Calculated properties

With HISS, we obtain for substitutional sulfur paired with an interstitial nickel atom in diamond cubic silicon (net spin 1 μB at charge +1 and 0 μB at charge 0, in a metastable form at charge +1) (remark: it has rearranged away from the named sites; such values missed their lab check) a vertical optical emission energy, conduction band to defect, charge +1 before capture of 0.36 eV, a Franck-Condon photoionization energy for electron release from charge 0 of 0.89 eV, a vertical luminescence energy for valence-band hole capture, initial defect charge 0 of 0.53 eV and a vertical optical transition energy for hole ionization at q = +1 of 1.06 eV.
Calculations on interstitial Ta in monoclinic HfO2 (P21/c) (net spin 1 μB at charge +2 and 0 μB at charge +1) with r²SCAN (remark: the host also self-traps holes; such energies were too low in their lab check) yield a vertical luminescence energy for valence-band hole capture, initial defect charge +1 of 2.58 eV and a vertical optical transition energy for hole ionization at q = +2 of 4.01 eV.
With r²SCAN, we obtain for an interstitial carbon atom in beta-gallium oxide (C2/m) (net spin 1 μB at charge +1 and 0 μB at charge 0, in a metastable form at charge +1) (remark: one charge is never the lowest (negative U); the host also self-traps holes; such energies were too low in their lab check) a vertical luminescence energy for valence-band hole capture, initial defect charge 0 of 0.97 eV.
Calculations on an interstitial iridium atom in β-silicon nitride (net spin 1 μB at charge -2 and 0 μB at charge -3, in a metastable form at charge -3) with r²SCAN (remark: one charge is never the lowest (negative U); such energies were too low in their lab check) yield a vertical optical emission energy, conduction band to defect, charge -2 before capture of 0.61 eV, a Franck-Condon photoionization energy for electron release from charge -3 of 1.93 eV, a vertical luminescence energy for valence-band hole capture, initial defect charge -3 of 3.06 eV and a vertical optical transition energy for hole ionization at q = -2 of 4.38 eV.
Calculations on a zinc atom occupying a silicon lattice site in low quartz (silica) (net spin 0 μB at charge 0 and 1 μB at charge -1) with HISS (remark: a lower electronic state was found; such values missed their lab check) yield a vertical optical emission energy, conduction band to defect, charge 0 before capture of 0.28 eV and a vertical optical transition energy for hole ionization at q = 0 of 8.69 eV.
With r²SCAN, we obtain for antisite nitrogen on the aluminum sublattice in wurtzite aluminum nitride (net spin 1 μB at charge +1 and 0 μB at charge 0) (remark: such energies were too low in their lab check) a vertical optical emission energy, conduction band to defect, charge +1 before capture of 2.29 eV, a Franck-Condon photoionization energy for electron release from charge 0 of 4.60 eV, a vertical luminescence energy for valence-band hole capture, initial defect charge 0 of 0.30 eV and a vertical optical transition energy for hole ionization at q = +1 of 2.62 eV.
With HISS, we obtain for an osmium atom occupying a silicon lattice site in 4H-silicon carbide (P6$_3$mc) (on the hexagonal site of Si, net spin 0 μB at charge 0 and 1 μB at charge -1) (remark: such values missed their lab check) a vertical optical emission energy, conduction band to defect, charge 0 before capture of 0.24 eV, a Franck-Condon photoionization energy for electron release from charge -1 of 0.84 eV, a vertical luminescence energy for valence-band hole capture, initial defect charge -1 of 2.84 eV and a vertical optical transition energy for hole ionization at q = 0 of 3.44 eV.
With HISS, we obtain for Ge on N's site in wurtzite GaN (P63mc) (net spin 0 μB at charge +5 and 1 μB at charge +4, in a metastable form at charge +5) (remark: it has rearranged away from the named sites; the same atoms are lower as another defect; one charge is never the lowest (negative U); an unsure charge correction; such values missed their lab check) a vertical optical emission energy, conduction band to defect, charge +5 before capture of 3.03 eV and a vertical optical transition energy for hole ionization at q = +5 of 1.03 eV.
Calculations on a phosphorus atom occupying an oxygen lattice site in corundum (alumina) (net spin 0 μB at charge +1 and 1 μB at charge 0) with DD-r²SCAN (remark: a lower electronic state was found; such values missed their lab check) yield a vertical optical emission energy, conduction band to defect, charge +1 before capture of 2.11 eV, a Franck-Condon photoionization energy for electron release from charge 0 of 7.64 eV, a vertical luminescence energy for valence-band hole capture, initial defect charge 0 of 2.51 eV and a vertical optical transition energy for hole ionization at q = +1 of 8.04 eV.
With DD-r²SCAN, we obtain for Zn on In's site in InGaZnO4 (P2/m) (with its cations ordered, on the In site with 6 O neighbours at a mean 2.19 Å, net spin 2 μB at charge +1 and 1 μB at charge 0) (remark: such values missed their lab check) a vertical optical emission energy, conduction band to defect, charge +1 before capture of 1.96 eV and a vertical optical transition energy for hole ionization at q = +1 of 2.13 eV.